First-principles data

| Compound | Space group | Case | Functional | Remark | Result |
|---|---|---|---|---|---|
| In2Ga4P3Sb3 | #156 | Vac(P)⁰ (next to 1 Ga and 3 In), periodic cell with 48 atoms | MS-B86bl | doubtful | total spin magnetic moment of the cell 0.333 Bohr magnetons; highest spin magnetic moment among all atomic sites 0.032 Bohr magnetons |
| Zn4B6O13 | I-43m | Cu substituting for Zn, 1 in 8 | DFT (PBEsol) | - | total spin magnetic moment of the cell 1 Bohr magnetons; highest spin magnetic moment among all atomic sites 0.626 Bohr magnetons |
| Eu3B2O6 | #167 | Vac(O)⁰, periodic cell with 44 atoms | DFT (PBEsol) | - | total spin magnetic moment of the cell 84 Bohr magnetons; highest spin magnetic moment among all atomic sites 6.735 Bohr magnetons |
| Cd2HfSnO6 | #146 | Bi(Sn), 1 of 4 replaced | r2SCAN meta-GGA | doubtful | total spin magnetic moment of the cell 0.926 Bohr magnetons |